Simulation summary

RPBE//rev-vdW-DF2 run on surface step Al(Me-amd)(CH3)2(ads) → Al(Me-amd)(CH3)(ads) + CH3(ads) on the Al/Co termination of CoAl(110), Me-amd: N,N'-dimethylacetamidinate finished: transition-state energy relative to the gas-phase reactant = 0.25 eV
DFT-PBEsol run on NH2/NH-terminated β-Si3N4(0001) (6.0 NH2 nm⁻², 6.0 NH nm⁻²), band of the bend of NH bonded to two Si (the 2nd highest in wavenumber of 3 such; one mode per cell) at the reacting site after the step N-H* + SiMe3Cl → N-SiMe2Cl* + CH4, 1.5 nm² cell (remark: not checked against measurements; the product may have lower forms; rough, from few k-points) finished: IR intensity per cell summed over both in-plane directions = 220 km/mol
ωB97M-V/C-PCM//B3LYP-D4 run on aqueous cleavage of the Si-O bond of Si(CH3)2-O in the ring Si(CH3)2O(SiH2O)2 (a cluster model of a low-k organosilicate) by water, 3 further explicit waters, in pure water, direct path with no adduct (remark: this method missed its lab check; the change with temperature is unreliable) finished: log₁₀(k_TST/s⁻¹) per bond (pure H₂O, 80 °C) = -9.6, log₁₀(k_TST/s⁻¹) per bond (pure H₂O, 160 °C) = -7.0
RPBE ΔSCF on r²SCAN+rVV10 geometries run on Ru(0001)-(2×2) with 0.25 ML of O in hcp sites, Cl atom (in Cl2Si; bonded to Si) of reacted SiHCl3 (split into Cl2Si (on O and Ru), H (on Ru) and Cl (on Ru)), coverage 0.99 per nm² (remark: not checked against measurements; other products may be lower) finished: chemical shift of the chlorine 2p3/2 binding energy relative to chlorine bonded to silicon in SiHCl3 vapour, corrected by adding the work function of the adsorbate-free surface = -2.69 eV
rev-vdW-DF2 run on N(CH3)2 adsorbed on the Mo(111) surface finished: Bader net charge Q_ads = -0.59 e, ΔΦ upon adsorption (1 adsorbate per 1.2 nm²) = -0.41 eV, upper end of the adsorbate's harmonic vibrational spectrum = 2917 1/cm
scalar-relativistic r²SCAN run on an isolated pair of neutral C and In atoms, lowest electronic state found finished: energy separation of the two lowest-lying electronic configurations found at an internuclear distance of 0.45 Å = 0.05 eV, energy separation of the two lowest-lying electronic configurations found at an internuclear distance of 1.1 Å = 1 eV, energy separation of the two lowest-lying electronic configurations found at an internuclear distance of 1.5 Å = 0.70 eV, energy separation of the two lowest-lying electronic configurations found at an internuclear distance of 1.6 Å = 0.13 eV, energy separation of the two lowest-lying electronic configurations found at an internuclear distance of 1.8 Å = 0.72 eV
DFT (r2SCAN) run on indium gallium oxide (amorphous, 3 In per 1 Ga), In atom (bonded to 5 O at 2.06 to 2.28 Å), defect-free, quenched sample 3 (remark: such values missed their lab check, which had only other elements; a learned potential made the glass) finished: ¹¹⁵In C_Q = -234 MHz, quadrupolar asymmetry parameter η_Q = 0.51
r²SCAN+rVV10 run on hydrogenated amorphous carbon (a-C:H) with 36% H (modelled as C96H54), one NH3 molecule, at one cell's lowest site, centred 2.12 Å from the nearest atom of the undisturbed glass, closest contact H to C 2.11 Å (remark: not checked against measurements; the glass is a bond-switching model; for the intact gas, which may also react with the glass) finished: E(host + dissolved gas) − E(host) − E(free gas) = -0.11 eV, solution-energy zero-point correction ΔE_ZPE = 0.08 eV
DFT (r2SCAN) run on ZnS [P63mc], I1 stacking fault on (0001) finished: dilatation normal to the fault plane = -0.009 Å, electron potential energy discontinuity at the fault, positive if higher on the cation-face side = -0.011 eV
scalar-relativistic LDA run on two-atom system of uncharged Ne and Bi in free space, lowest electronic state found, relative to the separate atoms (remark: not checked against measurements; lacks spin-orbit coupling, which matters here) finished: interaction energy ΔE_int at 1.5 Å = 12.24 eV, interaction energy ΔE_int at 1.6 Å = 8.206 eV, interaction energy ΔE_int at 1.8 Å = 3.944 eV, interaction energy ΔE_int at 2 Å = 2.183 eV, interaction energy ΔE_int at 2.2 Å = 1.167 eV, interaction energy ΔE_int at 2.4 Å = 0.565 eV
harmonic transition-state theory on rev-vdW-DF2 run on decomposition of *Si3H8 to *SiH3SiH2 and *SiH3 over ScSi(010) terminated by both Sc and Si (lattice constants c < a < b) (remark: this method missed its lab check on barriers; it probably has a faster way to split) finished: log10 of the forward rate constant in s⁻¹ at 200 °C = 12.3, log10 of the forward rate constant in s⁻¹ at 300 °C = 12.6, log10 of the forward rate constant in s⁻¹ at 400 °C = 12.7, log10(k_rev/s⁻¹) at 300 °C, per site at unit coverages = 6.6, log10 of the fraction of gas-phase collisions with the surface that lead to reaction at 300 °C = 0.0
CCSD(T)//ωB97X-D3(BJ) run on gaseous CCl2Br2, name: dibromodichloromethane finished: vertical ionization potential = 10.59 eV
DFT (r2SCAN) run on substitutional fluorine impurity (F_O) in amorphous InGaZnO4, at an O site originally bonded to Ga at 1.83 Å, Zn at 1.93 Å, Zn at 1.96 Å (remark: a learned potential made the glass; not checked against measurements; one site in one model) finished: reaction energy ΔE for V_O (charge 0) + ½F2 → filled site (charge +1) with E_F at the conduction band minimum (negative if favourable) = -4.44 eV, reaction energy ΔE for V_O (charge +2) + ½F2 → filled site (charge +1) with E_F at the conduction band minimum (negative if favourable) = -3.47 eV
transition-state theory on optB88-vdW//r²SCAN+rVV10 run on amorphous TiO2 with 4.1×10¹⁴ OH/cm², reaction HfCpCl3 → Hf(C5H5)Cl2* + Cl* (HfCpCl3 = trichloro(cyclopentadienyl)hafnium), 1.46 nm² cell, gas at 10 Pa (remark: r2SCAN+rVV10 missed its lab check on sticking probabilities; one patch of a glass that a learned potential made; the product can fall back, so it assumes a further step that takes 1 s; the product is barely a minimum; the saddle may be that of another motion) finished: log10 of the net turnover frequency in s⁻¹ at 150 °C, neglecting competing reactions = -3.3, log10 of the net turnover frequency in s⁻¹ at 250 °C, neglecting competing reactions = -2.9, log10 of the net turnover frequency in s⁻¹ at 350 °C, neglecting competing reactions = -4.5, log10 of the net turnover frequency in s⁻¹ at 450 °C, neglecting competing reactions = -5.9
scalar-relativistic CCSD(T) run on an isolated pair of neutral P and Co atoms, lowest electronic state found, spin-unrestricted (remark: unlike r2SCAN's) finished: N_α − N_β at R = 1.2 Å = 0.00, N_α − N_β at R = 1.6 Å = 0.00
ωB97X-D3(BJ) run on gaseous SiH2F⁻, singlet, anion of: fluorosilyl radical finished: Hirshfeld charge q(Si) = -0.32 e, per-atom H Hirshfeld charge = -0.18 e, Hirshfeld charge q(F) = -0.33 e
r²SCAN+rVV10 run on α-cristobalite SiO2(101) with 4.9 Q³ silanols/nm², N atom (in C8H26N4Zr; bonded to H, 2 C and Zr; donating an H bond to O) of reacted Zr(NMe2)4 (turned into C8H26N4Zr (with H2 from the slab, on O)), coverage 0.61 per nm² (remark: other products may be lower) finished: bond length d(N-H) = 1.07 Å, bond length d(N-C) = 1.47 Å, bond length d(N-Zr) = 2.34 Å, donated H-bond length (H···O) = 1.57 Å, height above the topmost non-hydrogen atom of the adsorbate-free surface = 1.6 Å
optB88-vdW//rev-vdW-DF2 run on cyclo[CH(SiI3)CHCHCHCH]* → cyclo[CH(SiI2)CHCHCHCH]* + I* on Si-terminated PtSi(011) (b < a < c) (remark: not checked against measurements) finished: reaction energy with each species adsorbed separately = -1.14 eV
PBE0-D3(BJ)//ωB97X-D3(BJ) run on dissociative electron capture by gaseous CHClBrI to give CClBrI + H⁻ (remark: not checked against measurements) finished: thermodynamic threshold (T = 0 K) = 3.15 eV
DFT (r2SCAN) run on bixbyite In2O3 [Ia-3], Os-on-In substitution, in its lowest form at each charge (remark: the supercell may bias an open shell's anisotropy; not checked against measurements) finished: lowest eigenvalue of the elastic dipole tensor in charge state +3, with the Fermi level at the VBM (positive for lattice expansion) = 0.0 eV, middle eigenvalue of the elastic dipole tensor, charge state +3, E_F at the valence band maximum (positive for lattice expansion) = 0.5 eV, maximum eigenvalue of the elastic dipole tensor P_ij for q = +3 and E_F = E_VBM (positive = expansive) = 1.9 eV
r²SCAN + dilute-defect thermodynamics run on cubic AlMo3 [Pm-3n], 0.2 at.% excess Mo (remark: this method missed its lab check on diffusion in compounds; a lower path may exist) finished: effective E_a of diffusion by the divacancy mechanism at 300 °C, sum of formation and migration energies = 7.33 eV
CCSD(T)//ωB97X-D3(BJ) run on gas-phase ion-pair formation e⁻ + RuMeF2 → RuF2⁻ + CH3⁺ + e⁻ (remark: not checked against measurements) finished: thermodynamic threshold (T = 0 K) = 9.79 eV
CCSD(T)//PBE0-D3(BJ) run on the gas-phase reaction Al(nPr)3 → AlH(nPr)2 + propene (remark: not checked against measurements) finished: enthalpy change of the reaction at 298 K = 108.8 kJ mol⁻¹
scalar-relativistic r²SCAN run on an isolated pair of neutral As and Pb atoms, lowest electronic state found, positive if the Pb end is positive finished: dipole moment at a separation of 1.4 Å = 0.41 D, dipole moment at a separation of 1.5 Å = 0.61 D, dipole moment at a separation of 1.6 Å = 0.81 D, dipole moment at a separation of 1.8 Å = 1.24 D, dipole moment at a separation of 2 Å = 1.69 D, dipole moment at a separation of 2.2 Å = 2.16 D
PBE0-D3(BJ)//ωB97X-D3(BJ) run on gas-phase abstraction reaction of Al(C2H5)3 with CH3 to give Al(CH3CH)(C2H5)2 and CH4 (remark: the same calculation in ωB97M-V missed its lab check on activation energies) finished: enthalpy of the doublet transition state relative to the separated reactants at 298 K = 19.9 kJ mol⁻¹
rev-vdW-DF2//r²SCAN+rVV10 run on O-covered TiN(100) at a coverage of 22.4 O atoms/nm², starting from the clean surface, reaction 1/2 O2(g) → O(surface), 0.71 nm² cell (remark: not checked against measurements; a rebuilt layer, which a real surface needn't reach; the slab may be too thin) finished: average reaction energy from zero to this coverage = -2.87 eV, mean ΔE_rxn from 16.8 nm⁻² up to this coverage = -2.21 eV
DFT (r2SCAN) run on wurtzite AlN [P63mc], As on Al's site, charge -2, As relaxed off the site finished: on-site force constant of As along the softest direction = 12.6 eV/Å², middle eigenvalue of the on-site force-constant matrix of As = 13.6 eV/Å², As self-force constant along the stiffest principal axis = 14.6 eV/Å²
rev-vdW-DF2 run on solid In2(NMe2)4(Me)2, molecular crystal, space group P21/c, 4 formula units per primitive cell, hypothetical packing copied from the Ga analogue, an ordered model of a disordered crystal (remark: the real compound may be bridged, and far less volatile) finished: mean bond length ⟨d(In–N)⟩ = 2.197 Å, mean bond length ⟨d(In–C)⟩ = 2.171 Å, minimum intermolecular C–H distance = 2.77 Å, minimum intermolecular N–H distance = 2.67 Å, closest approach of hydrogen atoms in different molecules = 2.31 Å, minimum intermolecular In–C distance = 3.98 Å
B3LYP-D4/C-PCM run on second intermediate in the aqueous cleavage of the Si-Si bond of Si(OSiH3)(SiH3)(OH)-SiH3 (a cluster model of silicon with oxygen) by HF2⁻, 3 further explicit waters, etchant at 1 mol/L, associative path; at this point: with the bond broken and a new group on the center finished: Si–Si(leaving group) distance = 4.161 Å, Si-F bond length (entering group) = 1.630 Å, new bond–leaving group bond angle = 180 °
RPBE//rev-vdW-DF2 run on bond-breaking step that turns adsorbed CH3NH into adsorbed CH3N plus hydrogen adatom on Co/Si-terminated CoSi(100) (remark: not checked against measurements) finished: reaction energy with each species adsorbed separately = 0.62 eV
r²SCAN+rVV10 run on Si interstitial inside the layer of free-standing monolayer 2H-MoSe2 finished: q at E_F = E_VBM + E_g/2 = 0.00 e
a collision-limit estimate on CCSD(T)//PBE0-D3(BJ) run on gas-phase reaction SnCl3Br → SnCl3 + Br (remark: not checked against measurements) finished: upper-bound log10 k(p→∞) at 200 °C, with k in s⁻¹ = -15.8, upper-bound log10 k(p→∞) at 300 °C, with k in s⁻¹ = -10.1, upper-bound log10 k(p→∞) at 400 °C, with k in s⁻¹ = -6.1